Q: What does r2SCAN+rVV10 give for a surface Si atom (bonded to 3 O, and to O of the adsorbate; 2.0 Å below the adsorbate-free surface's top heavy atom) beside reacted HCOOH (turned into C2H5O2 (with CH3 from the slab, on Si)) on amorphous SiO2 with 4.1 Si-CH3 per nm² (coverage 0.69 per nm²) (remark: one small patch, and a learned potential made the glass; other products may be lower)?
A: The shortest bond length Si-O is 1.61 Å, the longest bond length Si-O is 1.64 Å and the bond length Si-O (to the adsorbate) is 1.63 Å.